- Ta4IrRhNi16 in P-1: MACE-MPA-0 (machine-learned potential) bulk modulus K 219 GPa
- Ir2Al8Ge in C2/m: DFT-PBEsol density of electronic states g(E) within roughly 0.4 eV on either side of the Fermi level 0.249 states/eV per atom, shear modulus (VRH average) 76.55 GPa, polycrystalline Young's modulus (Hill) 192.6 GPa, νH 0.258
- Cs3KRb2S6 in Imm2: DFT-PBEsol longitudinal sound velocity vl (polycrystalline) 2.657 km s⁻¹, shear sound speed (polycrystalline) 1.244 km s⁻¹, elastic Debye temperature θD 123.9 K
- RbKSc2As2O(100) surface in I4mm, 8.7 Å thick film: HSE12s E_vac − E_CBM 1.56 eV
- BaCo2Ga3 in Cmcm, neutral Ga-on-Co antisite, 24-atom cell: DFT-PBEsol mean outward displacement of first-shell atoms from the defect site 0.074 angstrom, max. displacement of host atoms 0.191 angstrom
- CuAl2-type iron digermanide, substitutional Hf on the Fe site, 1/8 substitution: SCAN+rVV10 (remark: doubtful) net magnetic moment of the simulation cell (spin only) 11.05 μB
- Ti3MoGa2(110) surface in P4/mmm, 11.3 Å thick film: WC vacuum work function 4.50 eV
- Li2HgBr4 in P-42m, substitutional Ga on the Hg site, 1/4 substitution: PBEsol+D3(BJ) (remark: doubtful) net magnetic moment of the simulation cell (spin only) 0.380 μB, maximum spin magnetic moment on a single atom 0.059 μB